First-principles data

r2SCAN on r2SCAN+rVV10 geometries predicts that an N atom (in C8H26N4Sn; bonded to H, 2 C and Sn) of reacted Sn(NMe2)4 (turned into C8H26N4Sn (with H2 from the slab, on O)) on α-quartz SiO2(0001) with 9.7 geminal silanols per nm² (coverage 0.70 per nm²) (remark: other products may be lower) has an atoms-in-molecules (AIM) charge on N in the ground state of -1.20 e, a QTAIM charge of N in the presence of the core hole, including the hole's charge of -1.21 e and a Bader electrons gained by the adsorbate upon core-hole creation (overestimates the charge transfer) of 0.10.
r2SCAN predicts that a Ga–O defect pair (Ga_Al–O_N) in wurtzite AlN (defect charge of -1) has an average partial charge from Bader analysis of 2 nitrogen atoms 3.4 Å away from the defect center of -2.41 e, a Bader charge of one N atom 3.5 Å from the defect center of -2.40 e, a Bader charge of one N atom 3.6 Å from the defect center of -2.40 e, an average partial charge from Bader analysis of 3 aluminum atoms 4.0 Å away from the defect center of 2.41 e, an average partial charge from Bader analysis of 2 aluminum atoms 4.1 Å away from the defect center of 2.41 e and a Bader charge of one Al atom 5.1 Å from the defect center of 2.41 e.
r2SCAN predicts that N on Si's site in beta-Si3N4 (P63/m) (charge -3) has a Bader charge of one N atom 2.6 Å from the defect center of -2.20 e, a Bader charge of one Si atom 2.7 Å from the defect center of 3.06 e, a Bader charge of one Si atom 2.8 Å from the defect center of 3.07 e, a Bader charge of one N atom 3.0 Å from the defect center of -2.32 e, a Bader charge of one N atom 3.1 Å from the defect center of -2.31 e and a Bader charge of one Si atom 3.2 Å from the defect center of 3.07 e.
r2SCAN on r2SCAN+rVV10 geometries gives an N atom (in C2H6N; bonded to 2 C, and to Ga of the surface) of the adsorbed product of the step SiMe3(NMe2) → SiMe3* + NMe2* on clean GaN(10-10) (areal coverage of 1.01 per square nanometer) (remark: the product may have lower forms) an atoms-in-molecules (AIM) charge on N in the ground state of -1.28 e, a QTAIM charge of N in the presence of the core hole, including the hole's charge of -1.19 e and a Bader electrons gained by the adsorbate upon core-hole creation (overestimates the charge transfer) of 0.29.
r2SCAN on r2SCAN+rVV10 geometries gives an N atom (in C4H12NSi; bonded to 2 C and Si, and to Al of the surface) of reacted SiH3(NEt2) (split into C4H12NSi (on Al and O) and H (on Al)) on clean α-Al2O3(0001) (areal coverage of 0.73 per square nanometer) (remark: other products may be lower) an atoms-in-molecules (AIM) charge on N in the ground state of -1.59 e, a QTAIM charge of N in the presence of the core hole, including the hole's charge of -1.37 e and a Bader electrons gained by the adsorbate upon core-hole creation (overestimates the charge transfer) of 0.17.
r2SCAN on r2SCAN+rVV10 geometries gives an N atom (in C12H33HfN4; bonded to 2 C and Hf; accepting an H bond from O; one of 3 alike) of reacted Hf(NEtMe)4 (turned into C12H33HfN4 (with H from the slab, on O)) on Si(100)-(2×1), with one OH and one H on each dimer, and every OH on the same side of the row (coverage 0.42 per nm²) (remark: other products may be lower) an atoms-in-molecules (AIM) charge on N in the ground state of -1.26 e, a QTAIM charge of N in the presence of the core hole, including the hole's charge of -1.20 e, a Bader electrons gained by the adsorbate upon core-hole creation (overestimates the charge transfer) of 0.16 and a peak-to-peak variation of the initial-state nitrogen 1s shift among like atoms of 0.37 eV.
r2SCAN on r2SCAN+rVV10 geometries predicts that an N atom (in C6H18HfN3; bonded to 2 C and Hf; accepting an H bond from O; one of 2 alike) of the adsorbed product of the step O-H* + Hf(NMe2)4 → O-Hf(NMe2)3* + HNMe2 on amorphous HfO2 surface at a coverage of 6.7 OH per nm² (areal coverage of 0.84 per square nanometer) (remark: one small patch, and a learned potential made the glass; the product may have lower forms) has an atoms-in-molecules (AIM) charge on N in the ground state of -1.28 e, a QTAIM charge of N in the presence of the core hole, including the hole's charge of -1.20 e and a Bader electrons gained by the adsorbate upon core-hole creation (overestimates the charge transfer) of 0.19.